Relaxed structures from a DFT study of a Si dangling bond (backed by two Si and one Ge, a model of the Pb1 centre) near the interface of SiO2 on Si0.75Ge0.25(001) strained to Si

They can include metastable forms and reference structures, such as a clean host or a free molecule. Learned potentials proposed many of the starting structures, and made any amorphous part.

A reaction's end (FGe20H5O69Si113), relaxed in r2SCAN:
208
Lattice="10.8886 0 0 0 10.8886 0 0.5327 0.1803 30.2467" pbc="T T T"
O 2.823 8.197 0.157
O 8.332 2.708 0.254
Si 4.415 4.109 0.635
Si 1.666 7.1 0.597
Si 3.943 9.321 0.629
Si 1.285 1.287 0.709
Si 9.148 9.103 0.749
Si 7.256 1.562 0.766
Si 9.444 3.78 0.841
Si 7.46 7.377 0.761
Si 2.825 5.413 1.843
Si 5.588 8.205 1.942
Si 2.83 0.041 1.966
Si 8.325 5.524 1.971
Si 0.103 8.2 1.965
Si 5.687 2.763 2.055
Si 8.3 10.848 2.099
Si 0.055 2.612 2.18
Si 4.22 1.398 3.325
Si 1.513 4.072 3.318
Si 4.214 6.773 3.257
Si 1.478 9.552 3.339
Si 7.004 4.146 3.396
Si 9.709 6.804 3.376
Si 6.86 9.548 3.41
Si 9.624 1.276 3.519
Si 2.878 8.17 4.648
Si 2.885 2.757 4.71
Ge 5.541 5.443 4.742
Si 8.306 8.183 4.711
Si 8.318 2.753 4.777
Ge 0.15 5.41 4.76
Ge 0.134 10.816 4.839
Ge 5.515 10.907 4.79
Ge 1.53 1.39 6.149
Ge 1.548 6.833 6.129
Ge 6.953 6.834 6.144
Si 4.161 9.493 6.138
Ge 6.94 1.405 6.175
Si 4.202 4.073 6.155
Si 9.668 4.058 6.175
Si 9.621 9.472 6.19
Si 11.02 2.721 7.548
Si 2.882 5.444 7.538
Si 8.31 5.425 7.524
Si 11.014 8.149 7.533
Si 5.551 8.186 7.525
Si 2.854 10.866 7.53
Si 8.302 10.879 7.544
Si 5.559 2.751 7.55
Si 4.198 1.371 8.869
Si 9.648 1.365 8.911
Si 1.518 4.066 8.878
Si 6.958 4.076 8.906
Si 4.219 6.822 8.914
Si 9.658 6.788 8.883
Si 1.488 9.509 8.89
Si 6.924 9.526 8.89
Si 2.88 2.732 10.249
Si 8.298 8.157 10.224
Si 8.31 2.733 10.295
Ge 5.586 5.431 10.305
Ge 11.015 5.397 10.264
Si 2.865 8.194 10.275
Ge 5.537 10.897 10.269
Ge 11.004 10.861 10.294
Si 9.599 9.481 11.644
Ge 1.554 1.363 11.676
Ge 6.899 1.404 11.708
Si 4.201 4.051 11.681
Si 9.673 4.053 11.697
Ge 1.514 6.79 11.666
Ge 6.993 6.824 11.715
Si 4.185 9.554 11.685
Si 11.06 2.714 13.045
Si 10.962 8.136 12.991
Si 5.554 8.211 13.015
Si 8.223 10.814 13.013
Si 5.511 2.758 13.142
Si 2.929 5.448 13.059
Si 8.369 5.412 13.101
Si 2.867 10.884 13.13
Si 9.66 1.267 14.277
Si 1.489 9.387 14.323
Si 1.594 4.036 14.411
Si 4.209 6.924 14.398
Si 6.934 4.134 14.453
Si 9.679 6.826 14.475
Si 6.88 9.5 14.451
Si 4.202 1.372 14.569
Si 10.936 10.682 15.587
Si 8.208 2.565 15.665
Ge 11.154 5.483 15.805
Ge 5.754 5.748 15.795
Si 2.606 7.94 15.78
Si 8.271 8.164 15.813
Si 3.061 2.947 15.939
Ge 5.517 10.812 15.954
O 1.1 0.765 16.392
Si 10.128 3.467 16.435
Si 4.296 4.548 17.079
Si 3.849 9.435 17.055
Si 9.45 9.679 17.075
Si 7.267 1.027 17.188
Si 0.803 1.983 17.413
O 2.297 2.616 17.41
Ge 6.936 7.118 17.501
O 8.397 10.822 17.634
O 3.178 5.54 17.771
Si 1.588 5.867 17.751
H 3.008 10.398 17.824
O 5.197 3.881 18.257
O 10.063 8.938 18.405
O 6.893 1.888 18.521
O 1.164 7.183 18.594
Si 5.319 8.528 18.588
F 0.987 4.675 18.671
O 11.094 1.376 18.771
Si 6.459 3.337 19.094
O 7.739 4.358 19.073
O 9.611 6.41 19.194
Si 10.649 7.668 19.228
Si 8.05 5.951 19.35
O 5.89 9.868 19.391
O 4.813 7.511 19.784
Si 10.897 1.318 20.371
O 5.928 3.158 20.598
O 10.981 8.164 20.727
O 9.315 1.277 20.755
O 4.648 0.862 20.94
O 0.709 2.633 20.944
O 7.715 6.233 20.926
Si 5.618 10.459 20.883
O 0.66 10.814 20.909
O 3.314 3.084 21.177
Si 4.751 2.409 21.421
Si 4.595 7.711 21.379
O 7.02 10.948 21.497
Si 10.899 9.506 21.621
O 1.596 5.018 21.664
O 3.067 7.312 21.724
O 4.92 9.264 21.738
Si 8.556 0.326 21.837
Si 1.84 3.402 21.788
O 9.323 9.792 21.877
O 5.568 6.76 22.246
Si 7.043 6.122 22.403
Si 2.34 6.137 22.563
O 6.979 4.581 22.909
O 5.215 2.56 22.97
O 0.764 9.263 23.02
O 8.663 1.026 23.278
O 1.657 2.834 23.287
O 3.481 5.316 23.365
O 7.822 6.979 23.54
O 1.348 6.784 23.653
Si 6.182 3.522 23.85
H 2.07 3.272 24.038
Si 0.688 8.155 24.191
O 10.057 7.831 24.564
Si 8.052 1.234 24.748
O 7.16 2.583 24.728
O 5.308 4.374 24.913
Si 3.902 5.153 24.904
Si 8.617 7.248 24.925
O 7.164 10.814 25.155
O 2.719 4.234 25.539
O 1.437 8.716 25.488
O 4.025 6.593 25.607
O 8.751 5.838 25.732
O 9.3 1.454 25.753
O 7.921 8.365 25.88
O 5.413 8.851 25.973
Si 6.866 9.565 26.153
H 2.887 10.668 26.185
O 0.751 2.692 26.394
Si 4.528 7.685 26.692
Si 2.171 9.494 26.696
Si 2.026 3.576 26.843
Si 10.143 2.251 26.873
O 9.354 3.633 27.211
Si 8.976 5.215 27.211
O 3.239 8.428 27.334
O 3.126 2.635 27.556
O 5.294 4.175 27.656
O 6.932 10.191 27.655
O 1.626 4.786 27.826
O 5.394 6.86 27.795
O 1.075 9.987 27.783
O 10.187 6.05 27.922
O 5.38 1.463 27.969
O 7.604 5.396 28.04
O 10.326 1.211 28.11
Si 4.573 2.837 28.244
Si 6.026 5.466 28.337
Si 6.158 0.246 28.72
Si 0.578 5.547 28.789
Si 11.006 10.792 28.805
O 9.905 9.763 29.417
O 1.384 6.748 29.51
O 5.103 10.21 29.534
H 7.713 7.326 29.572
O 7.226 0.944 29.704
O 4.418 3.13 29.832
O 10.909 4.476 29.853
O 5.787 5.364 29.945
H 2.344 2.412 29.968
O 0.946 0.364 30.111

A reaction's end (FGe20H5O69Si113), relaxed in r2SCAN:
208
Lattice="10.8886 0 0 0 10.8886 0 0.5327 0.1803 30.2467" pbc="T T T"
O 8.331 2.704 0.239
O 2.819 8.191 0.151
Si 4.401 4.114 0.624
Si 1.661 7.096 0.591
Si 3.938 9.315 0.625
Si 1.281 1.27 0.705
Si 7.45 7.369 0.743
Si 9.138 9.097 0.73
Si 7.249 1.563 0.751
Si 9.447 3.772 0.826
Si 2.813 5.408 1.839
Si 5.581 8.192 1.932
Si 2.824 0.031 1.965
Si 5.677 2.763 2.039
Si 8.318 5.516 1.952
Si 0.091 8.195 1.952
Si 8.286 10.84 2.08
Si 0.047 2.599 2.169
Si 4.202 6.766 3.25
Si 4.212 1.396 3.314
Si 1.5 4.062 3.307
Si 1.464 9.542 3.333
Si 6.996 4.141 3.383
Si 9.695 6.796 3.36
Si 6.849 9.54 3.395
Si 9.61 1.265 3.504
Si 2.863 8.157 4.642
Si 2.87 2.749 4.7
Ge 0.13 5.396 4.742
Ge 5.528 5.432 4.732
Si 8.291 8.174 4.697
Si 8.303 2.74 4.763
Ge 0.116 10.807 4.83
Ge 5.501 10.897 4.774
Ge 1.511 1.383 6.138
Si 4.184 4.065 6.147
Ge 1.524 6.815 6.112
Ge 6.938 6.825 6.132
Si 4.147 9.486 6.125
Ge 6.923 1.393 6.16
Si 9.655 4.041 6.16
Si 9.602 9.461 6.179
Si 5.538 2.734 7.536
Si 11 2.708 7.545
Si 2.853 5.429 7.526
Si 8.295 5.406 7.501
Si 10.994 8.131 7.516
Si 5.534 8.177 7.513
Si 2.834 10.857 7.515
Si 8.279 10.867 7.532
Si 9.622 1.35 8.904
Si 4.176 1.356 8.861
Si 1.502 4.046 8.882
Si 6.942 4.061 8.88
Si 4.183 6.819 8.89
Si 9.641 6.764 8.862
Si 1.469 9.493 8.867
Si 6.904 9.516 8.884
Si 8.279 8.129 10.198
Si 2.864 2.705 10.259
Si 8.279 2.719 10.284
Ge 5.542 5.409 10.25
Ge 10.996 5.386 10.259
Si 2.846 8.2 10.269
Ge 10.976 10.824 10.27
Ge 5.51 10.885 10.267
Si 9.579 9.438 11.622
Ge 1.522 1.314 11.659
Ge 6.865 1.391 11.706
Si 4.204 4.042 11.668
Si 9.648 4.036 11.681
Ge 1.508 6.788 11.653
Ge 6.923 6.81 11.654
Si 4.154 9.559 11.706
Si 11.027 2.662 13.012
Si 2.921 5.434 13.029
Si 8.271 5.394 13.028
Si 10.939 8.098 12.997
Si 5.544 8.214 13.014
Si 8.208 10.779 12.961
Si 5.491 2.758 13.161
Si 2.85 10.895 13.175
Si 9.586 1.234 14.217
Si 1.585 4.028 14.327
Si 4.284 6.832 14.393
Si 9.562 6.803 14.404
Si 1.411 9.405 14.36
Si 6.872 9.515 14.442
Si 6.972 4.069 14.472
Si 4.134 1.457 14.633
Ge 10.617 4.947 15.415
Si 10.907 10.774 15.598
Si 8.344 2.565 15.661
Si 2.816 8.105 15.719
Ge 5.834 5.697 15.838
Si 8.284 8.202 15.816
Ge 5.557 10.911 15.92
Si 2.951 3.069 16.035
O 1.009 0.995 16.286
F 0.997 5.649 17.011
Si 9.751 3.671 17.136
Si 3.98 9.574 17.099
Si 9.464 9.732 17.099
Si 7.304 1.108 17.156
Si 4.309 4.62 17.167
Si 0.612 2.122 17.412
O 2.107 2.807 17.458
Si 2.12 6.726 17.461
Ge 7.009 7.137 17.536
O 8.368 10.836 17.644
H 3.018 10.469 17.805
O 3.349 5.768 17.89
O 5.155 3.915 18.357
O 10.072 8.953 18.412
O 6.914 1.968 18.491
Si 5.397 8.563 18.623
O 11.124 1.241 18.734
O 1.322 7.409 18.683
Si 6.444 3.365 19.156
O 9.73 6.434 19.242
O 7.661 4.44 19.253
Si 10.722 7.731 19.264
Si 8.149 5.994 19.412
O 5.935 9.893 19.451
O 4.823 7.549 19.784
Si 10.919 1.313 20.328
O 5.923 3.075 20.642
O 9.341 1.289 20.748
O 0.722 2.679 20.814
O 10.999 8.223 20.773
O 4.636 0.809 21.049
O 7.834 6.343 20.987
Si 5.657 10.449 20.956
O 0.699 10.862 20.977
O 3.311 3.044 21.216
Si 4.626 7.695 21.388
Si 4.743 2.37 21.482
O 7.052 10.975 21.544
O 1.629 5.039 21.576
Si 1.818 3.417 21.733
O 3.09 7.329 21.728
Si 10.934 9.556 21.683
O 5.008 9.22 21.8
Si 8.59 0.374 21.863
O 9.363 9.845 21.954
O 5.574 6.675 22.197
Si 7.076 6.123 22.411
Si 2.343 6.138 22.526
O 7.033 4.567 22.89
O 5.212 2.575 23.024
O 0.805 9.284 23.075
O 1.525 2.888 23.23
O 8.678 1.115 23.286
O 3.46 5.302 23.345
O 1.325 6.764 23.604
O 7.751 6.993 23.6
Si 6.207 3.55 23.859
H 1.982 3.276 23.984
Si 0.684 8.123 24.193
O 10.041 7.811 24.515
Si 8.055 1.263 24.759
O 7.16 2.612 24.769
O 5.341 4.45 24.891
Si 3.901 5.166 24.882
Si 8.608 7.255 24.944
O 7.176 10.825 25.134
O 2.745 4.218 25.524
O 1.41 8.61 25.533
O 3.99 6.613 25.58
O 9.296 1.451 25.778
O 8.753 5.847 25.751
O 7.958 8.393 25.906
O 5.437 8.84 25.932
Si 6.877 9.578 26.138
H 2.825 10.636 26.094
O 0.751 2.696 26.366
Si 4.537 7.691 26.66
Si 2.158 9.468 26.679
Si 2.024 3.581 26.822
Si 10.154 2.255 26.878
O 9.37 3.638 27.222
Si 8.972 5.214 27.225
O 3.273 8.458 27.324
O 3.103 2.636 27.561
O 5.276 4.168 27.642
O 6.914 10.203 27.639
O 1.607 4.801 27.787
O 5.4 6.851 27.755
O 1.085 9.981 27.778
O 5.354 1.46 27.964
O 7.593 5.371 28.044
O 10.169 6.057 27.95
O 10.358 1.22 28.116
Si 4.554 2.836 28.239
Si 6.013 5.459 28.319
Si 6.143 0.249 28.711
Si 0.577 5.544 28.782
Si 11.014 10.784 28.801
O 9.9 9.76 29.399
O 1.391 6.741 29.5
O 5.101 10.209 29.535
H 7.696 7.321 29.555
O 7.217 0.954 29.685
O 4.403 3.131 29.827
O 10.929 4.46 29.847
O 5.759 5.373 29.926
H 2.336 2.388 29.955
O 0.948 0.334 30.118

A reaction's end (FGe20H5O69Si113), relaxed in HSE06:
208
Lattice="10.8886 0 0 0 10.8886 0 0.5327 0.1803 30.2467" pbc="T T T"
O 2.834 8.193 0.182
O 8.333 2.713 0.284
Si 4.428 4.121 0.643
Si 1.678 7.096 0.617
Si 1.294 1.278 0.721
Si 3.951 9.317 0.652
Si 7.26 1.564 0.784
Si 7.476 7.38 0.79
Si 9.164 9.109 0.767
Si 9.448 3.781 0.865
Si 2.842 5.419 1.861
Si 2.829 0.03 1.984
Si 8.332 5.524 1.996
Si 0.112 8.198 1.979
Si 5.599 8.204 1.959
Si 5.689 2.764 2.064
Si 8.307 10.85 2.112
Si 0.065 2.608 2.189
Si 4.222 1.398 3.331
Si 1.525 4.07 3.324
Si 4.223 6.777 3.272
Si 7.007 4.145 3.408
Si 9.717 6.806 3.389
Si 1.483 9.545 3.356
Si 6.87 9.549 3.42
Si 9.631 1.278 3.529
Si 2.892 2.758 4.716
Si 2.887 8.17 4.66
Si 8.314 8.185 4.717
Si 8.324 2.755 4.782
Ge 0.162 5.409 4.765
Ge 5.547 5.444 4.753
Ge 0.139 10.816 4.848
Ge 5.52 10.909 4.794
Ge 1.556 6.833 6.136
Si 4.168 9.495 6.144
Ge 1.537 1.392 6.154
Ge 6.946 1.406 6.179
Si 4.206 4.073 6.162
Si 9.675 4.058 6.177
Ge 6.961 6.835 6.15
Si 9.625 9.472 6.197
Si 0.135 2.723 7.549
Si 2.889 5.443 7.542
Si 8.321 5.425 7.524
Si 5.557 8.189 7.528
Si 11.02 8.15 7.535
Si 2.862 10.867 7.533
Si 8.308 10.879 7.546
Si 5.565 2.754 7.552
Si 4.205 1.373 8.867
Si 9.652 1.367 8.909
Si 1.522 4.067 8.876
Si 6.968 4.076 8.901
Si 4.224 6.824 8.912
Si 9.664 6.791 8.881
Si 1.494 9.511 8.888
Si 6.931 9.527 8.889
Si 2.885 2.734 10.241
Si 8.305 8.159 10.219
Si 8.315 2.734 10.29
Ge 5.596 5.432 10.295
Ge 11.02 5.4 10.26
Si 2.867 8.195 10.269
Ge 5.547 10.901 10.267
Ge 11.008 10.863 10.29
Si 9.603 9.482 11.638
Ge 1.559 1.367 11.669
Ge 6.909 1.407 11.71
Si 4.211 4.051 11.665
Si 9.673 4.056 11.691
Ge 1.518 6.793 11.663
Ge 7 6.825 11.708
Si 4.187 9.556 11.673
Si 11.064 2.724 13.033
Si 2.948 5.451 13.038
Si 10.962 8.14 12.986
Si 5.557 8.216 12.997
Si 8.238 10.815 13.012
Si 5.512 2.76 13.132
Si 8.37 5.41 13.095
Si 2.872 10.885 13.114
Si 9.676 1.278 14.275
Si 1.495 9.394 14.307
Si 1.609 4.047 14.381
Si 6.926 4.141 14.442
Si 4.21 6.934 14.377
Si 6.88 9.499 14.435
Si 9.675 6.827 14.466
Si 4.204 1.367 14.551
Si 8.192 2.561 15.642
Si 10.933 10.671 15.577
Ge 0.287 5.488 15.769
Ge 5.738 5.753 15.784
Si 2.59 7.924 15.754
Si 8.246 8.145 15.798
Si 3.052 2.939 15.909
Ge 5.51 10.8 15.937
Si 10.141 3.442 16.355
O 1.082 0.694 16.46
Si 3.841 9.417 17.034
Si 9.428 9.662 17.037
Si 4.275 4.538 17.056
Si 7.262 1.022 17.167
Si 0.791 1.97 17.398
O 2.28 2.604 17.367
Ge 6.918 7.111 17.498
O 8.395 10.819 17.6
O 3.143 5.508 17.753
Si 1.555 5.819 17.751
H 3.005 10.384 17.797
O 5.187 3.871 18.224
O 10.056 8.917 18.354
O 6.891 1.895 18.489
O 1.138 7.15 18.565
Si 5.303 8.527 18.583
F 0.946 4.636 18.663
O 11.06 1.47 18.785
Si 6.438 3.332 19.073
O 7.71 4.359 19.074
O 9.589 6.41 19.186
Si 10.633 7.66 19.197
Si 8.034 5.946 19.352
O 5.867 9.864 19.388
O 4.802 7.511 19.779
Si 10.872 1.344 20.379
O 5.889 3.143 20.567
O 10.978 8.179 20.682
O 9.293 1.289 20.768
O 4.632 0.849 20.942
O 7.715 6.228 20.929
Si 5.603 10.451 20.88
O 0.637 10.826 20.872
O 0.682 2.633 21.001
O 3.289 3.063 21.195
Si 4.732 2.396 21.413
Si 4.592 7.706 21.374
O 7.007 10.936 21.49
Si 10.887 9.514 21.582
O 1.591 5.009 21.698
O 3.071 7.294 21.719
O 4.909 9.257 21.735
Si 8.541 0.315 21.831
Si 1.828 3.395 21.824
O 9.312 9.786 21.838
O 5.576 6.769 22.239
Si 7.044 6.122 22.404
Si 2.338 6.139 22.576
O 6.962 4.583 22.905
O 5.217 2.553 22.952
O 0.75 9.27 22.98
O 8.655 0.982 23.285
O 1.662 2.833 23.324
O 3.476 5.326 23.384
O 7.824 6.965 23.548
O 1.349 6.809 23.651
Si 6.174 3.513 23.837
H 2.062 3.285 24.071
Si 0.681 8.182 24.169
O 10.054 7.854 24.547
Si 8.052 1.23 24.749
O 7.161 2.577 24.701
O 5.294 4.343 24.909
Si 3.905 5.147 24.915
Si 8.624 7.259 24.925
O 7.161 10.826 25.186
O 1.428 8.766 25.455
O 2.714 4.248 25.559
O 4.056 6.582 25.613
O 9.303 1.476 25.742
O 8.781 5.862 25.744
O 7.922 8.377 25.874
O 5.419 8.849 25.999
Si 6.868 9.57 26.172
H 2.897 10.678 26.201
O 0.757 2.695 26.412
Si 4.529 7.681 26.7
Si 2.166 9.503 26.685
Si 10.143 2.256 26.872
Si 2.029 3.581 26.861
O 9.36 3.642 27.21
Si 8.988 5.225 27.218
O 3.221 8.416 27.308
O 3.137 2.647 27.568
O 5.316 4.171 27.668
O 6.926 10.191 27.675
O 5.381 6.856 27.813
O 1.069 9.985 27.775
O 1.623 4.779 27.85
O 10.195 6.047 27.946
O 5.377 1.465 28.002
O 7.609 5.414 28.03
O 10.318 1.2 28.095
Si 4.581 2.845 28.259
Si 6.035 5.469 28.344
Si 6.161 0.248 28.743
Si 0.583 5.543 28.813
Si 11.009 10.793 28.801
O 9.922 9.766 29.437
O 1.397 6.735 29.536
H 7.735 7.317 29.603
O 5.114 10.214 29.565
O 7.229 0.948 29.723
O 4.415 3.154 29.841
O 10.908 4.482 29.88
H 2.39 2.406 30.006
O 5.807 5.364 29.952
O 0.958 0.384 30.09
